First-principles data

Formula & Theory & Remark & Result \\
\hline
reaction MoO2Br2(g) + 2 NH3(g) → Mo(s) + N2(g) + 2 HBr(g) + 2 H2O(g) & rev-vdW-DF2 & this method missed its lab check, putting depositions too far uphill & ΔE_elec of reaction 2.32 eV; Gibbs reaction energy at 200 °C, all gases at 1 bar each 0.80 eV; Gibbs reaction energy at 300 °C, all gases at 1 bar each 0.54 eV; Gibbs reaction energy at 400 °C, all gases at 1 bar each 0.28 eV \\
gas-phase dissociation Zn(OtBu)2⁺ → Zn(OtBu) + OtBu⁺ (rearranged) & ωB97M-V//ωB97X-D3(BJ) & not checked against measurements & ΔE_diss(0 K) 0.61 eV \\